Computed values

Q: What does N12 give for Ag2ZnSnSe3Te (space group Cm) (remark: without LO-TO splitting)?
A: The top zone-centre optical mode is 217 cm-1.

Task: estimate the MACE-MPA-0+D3(BJ) (machine-learned potential) result for Pb2Be2S3Se (space group R3m) (remark: doubtful: it relaxed to a cell whose proportions differ from the given one's by over 8%; without LO-TO splitting).
Answer: top zone-centre optical mode 500 cm-1